Calculated properties

ordered W0.25Mo0.75S2 (Imm2), -0.5% biaxial strain in the (010) plane
functional: PBE+D3(BJ)
longest S bond length in the first coordination shell: 2.402 angstrom
out-of-plane strain ε_⊥ for the (010) orientation: 0.170 %

ordered InTe0.25Se0.375S0.375 (Pm), +0.5% biaxial strain in the (001) plane
functional: PBE+D3(BJ)
longest S bond length in the first coordination shell: 2.576 angstrom
out-of-plane strain ε_⊥ for the (001) orientation: -0.403 %